Within r2SCAN meta-GGA, Cd_{Sb} in Ni2SnSb (space group Pmmn) (1/8 substitution) is found to have an energy of substitution of 0.73 eV.

Within HSE06 hybrid DFT, Cl_{Te} in Ti5Te4 (space group I4/m) (1/12 substitution) (remark: doubtful: it includes the strain energy of another functional's geometry) is found to have an energy of substitution of 0.41 eV.

Zr substituting for Nb (site 3 of 4) in Ta2Nb4As3P3 (space group P1) (1 in 16) was studied in MS0 (remark: doubtful: it includes the strain energy of another functional's geometry), where its energy of substitution equals -0.46 eV.

Within GGA-PBEsol, Ir_{Co} in NbCoAl5 (space group P4/mmm) (1/4 substitution) is found to have an energy of substitution of -0.62 eV.

Within r2SCAN meta-GGA, Au_{Ga} in MAX-phase V2GaC (1/8 substitution) is found to have an energy of substitution of 0.54 eV.

Within r2SCAN+rVV10, Ag_{Au} in Rh3AuZn4 (space group Pmmm) (1/4 substitution) is found to have an energy of substitution of 0.35 eV.

Within r2SCAN+D4, Sr_{Rb} in RbAgC2 (space group P4/mmm) (1/8 substitution) is found to have an energy of substitution of -0.69 eV.

Within r2SCAN+SOC, Al_{Sn} (site 2 of 2) in ordered Sn0.25Si0.75 (space group P3m1) (1/8 substitution) is found to have an energy of substitution of -0.18 eV.

Within r2SCAN meta-GGA, Cl_{C} in Zr4CN3 (space group P-1) (1/4 substitution) is found to have an energy of substitution of 2.05 eV.

Within r2SCAN meta-GGA, As_{Sb} in Hf3Zr3AuSb2 (space group P31m) (1/6 substitution) is found to have an energy of substitution of -0.56 eV.

Within DFT-LDA, Sb_{Te} (site 1 of 2) in Pb5SSe2Te2 (space group Fmm2) (1/6 substitution) is found to have an energy of substitution of 0.98 eV.

Within PET-OMAD-S (machine-learned potential), Ca_{Ba} in cubic perovskite BaZrO3 (1/7 substitution) is found to have an energy of substitution of 0.65 eV.